atomic O adsorbed on bare α-quartz SiO2(0001), closed by siloxane bridges, 0.70 adsorbates per nm² by r²SCAN+rVV10 => surface deformation energy 0.00 eV, E_int between the deformed adsorbate and surface -0.11 eV, nonlocal vdW term of the adsorption energy -0.05 eV, change in zero-point vibrational energy on adsorption 0.01 eV
HF adsorbed on β-Si3N4(0001) with 6.0 Si-H and 6.0 NH per nm², coverage 0.67 per nm², intact by r²SCAN+rVV10 => surface deformation energy 0.09 eV, adsorbate strain energy (distortion/interaction analysis) 0.12 eV, E_int between the deformed adsorbate and surface -0.73 eV, nonlocal vdW term of the adsorption energy -0.11 eV, change in zero-point vibrational energy on adsorption 0.08 eV, top harmonic vibrational wavenumber of the adsorbate 2708 1/cm
AlCl3 adsorbed on Si(111), with one CH3 on each top Si atom, coverage 0.87 per nm², intact by r²SCAN+rVV10 => surface deformation energy 0.10 eV, adsorbate strain energy (distortion/interaction analysis) 0.27 eV, E_int between the deformed adsorbate and surface -0.97 eV, nonlocal vdW term of the adsorption energy -0.28 eV, change in zero-point vibrational energy on adsorption 0.02 eV, top harmonic vibrational wavenumber of the adsorbate 577 1/cm
AlMe3 adsorbed on bare monoclinic HfO2(-111), molecular adsorbate, areal density 0.76 nm⁻² by r²SCAN+rVV10 => surface deformation energy 0.55 eV, adsorbate strain energy (distortion/interaction analysis) 0.96 eV, E_int between the deformed adsorbate and surface -3.89 eV, nonlocal vdW term of the adsorption energy -0.41 eV
MeSH adsorbed on Ir(111), with a quarter layer of O in fcc hollows (2×2), molecular adsorbate, areal density 0.98 nm⁻² by r²SCAN+rVV10 => surface deformation energy 0.14 eV, adsorbate strain energy (distortion/interaction analysis) 0.02 eV, E_int between the deformed adsorbate and surface -1.97 eV, nonlocal vdW term of the adsorption energy -0.37 eV, change in zero-point vibrational energy on adsorption 0.07 eV, top harmonic vibrational wavenumber of the adsorbate 3155 1/cm
adsorbed TaI5 on bare Cu(111), molecular adsorbate, areal density 1.14 nm⁻² by r²SCAN+rVV10 => surface deformation energy 0.10 eV, adsorbate strain energy (distortion/interaction analysis) 2.29 eV, E_int between the deformed adsorbate and surface -6.30 eV, nonlocal vdW term of the adsorption energy -1.25 eV, change in zero-point vibrational energy on adsorption 0.00 eV, top harmonic vibrational wavenumber of the adsorbate 161 1/cm
HI adsorbate on a fluorinated α-Al2O3(0001) slab, 15.3 bridging F atoms/nm², molecular adsorbate, areal density 0.73 nm⁻² by r²SCAN+rVV10 => surface deformation energy 0.00 eV, adsorbate strain energy (distortion/interaction analysis) 0.00 eV, E_int between the deformed adsorbate and surface -0.16 eV, nonlocal vdW term of the adsorption energy -0.12 eV, change in zero-point vibrational energy on adsorption 0.02 eV, top harmonic vibrational wavenumber of the adsorbate 2323 1/cm
tricarbonyl(1,3-cyclohexadiene)ruthenium adsorbed on bare TiN(100), coverage 0.86 per nm², intact by r²SCAN+rVV10 => surface deformation energy 1.06 eV, adsorbate strain energy (distortion/interaction analysis) 1.30 eV, E_int between the deformed adsorbate and surface -3.97 eV, nonlocal vdW term of the adsorption energy -0.74 eV
SiH4 adsorbed on the clean In0.5Ga0.5As(110) surface, molecular adsorbate, areal density 0.69 nm⁻² by r²SCAN+rVV10 (remark: the alloy is an ordered stand-in) => surface deformation energy 0.01 eV, adsorbate strain energy (distortion/interaction analysis) 0.01 eV, E_int between the deformed adsorbate and surface -0.37 eV, nonlocal vdW term of the adsorption energy -0.16 eV, change in zero-point vibrational energy on adsorption 0.03 eV, top harmonic vibrational wavenumber of the adsorbate 2253 1/cm
N adatom on clean W(110), 0.88 adsorbates per nm² by r²SCAN+rVV10 => surface deformation energy 0.12 eV, E_int between the deformed adsorbate and surface -7.08 eV, nonlocal vdW term of the adsorption energy -0.12 eV, change in zero-point vibrational energy on adsorption 0.08 eV, top harmonic vibrational wavenumber of the adsorbate 577 1/cm
ZnEt2 adsorbed on Ge(100)-(2×1), with one OH and one H on each dimer, and every OH on the same side of the row, molecular adsorbate, areal density 0.78 nm⁻² by r²SCAN+rVV10 (remark: at best metastable, as a reacted form is lower in r2SCAN+rVV10) => surface deformation energy 0.19 eV, adsorbate strain energy (distortion/interaction analysis) 0.09 eV, E_int between the deformed adsorbate and surface -1.11 eV, nonlocal vdW term of the adsorption energy -0.41 eV
Cl2 on free-standing single-layer h-BN, molecular adsorbate, areal density 0.74 nm⁻² by r²SCAN+rVV10 => surface deformation energy 0.01 eV, adsorbate strain energy (distortion/interaction analysis) 0.01 eV, E_int between the deformed adsorbate and surface -0.28 eV, nonlocal vdW term of the adsorption energy -0.11 eV, change in zero-point vibrational energy on adsorption 0.01 eV, top harmonic vibrational wavenumber of the adsorbate 490 1/cm
pyridine adsorbed on bare bixbyite Y2O3(111), molecular adsorbate, areal density 0.52 nm⁻² by r²SCAN+rVV10 => surface deformation energy 0.11 eV, adsorbate strain energy (distortion/interaction analysis) 0.02 eV, E_int between the deformed adsorbate and surface -1.55 eV, nonlocal vdW term of the adsorption energy -0.39 eV
imidazole adsorbed on bare RuO2(110), coverage 0.85 per nm², intact by r²SCAN+rVV10 (remark: the slab's magnetism is unchecked; the slab's magnetism is probably much exaggerated) => surface deformation energy 0.12 eV, adsorbate strain energy (distortion/interaction analysis) 0.06 eV, E_int between the deformed adsorbate and surface -2.40 eV, nonlocal vdW term of the adsorption energy -0.37 eV
NH2 adsorbed on fluorinated wurtzite ZnO(10-10), with 11.9 F per nm², coverage 0.75 per nm², intact by r²SCAN+rVV10 (remark: the gap nearly closes, so it's sensitive to the cell and method; the surface is metastable, as it has a lower form; a bond of the surface opens) => surface deformation energy 2.58 eV, adsorbate strain energy (distortion/interaction analysis) 0.01 eV, E_int between the deformed adsorbate and surface -3.73 eV, nonlocal vdW term of the adsorption energy -0.21 eV, change in zero-point vibrational energy on adsorption 0.22 eV, top harmonic vibrational wavenumber of the adsorbate 3508 1/cm
CH2F2 adsorbed on bare monoclinic ZrO2(-111), coverage 0.75 per nm², intact by r²SCAN+rVV10 => surface deformation energy 0.09 eV, adsorbate strain energy (distortion/interaction analysis) 0.03 eV, E_int between the deformed adsorbate and surface -0.96 eV, nonlocal vdW term of the adsorption energy -0.24 eV, change in zero-point vibrational energy on adsorption 0.04 eV, top harmonic vibrational wavenumber of the adsorbate 3157 1/cm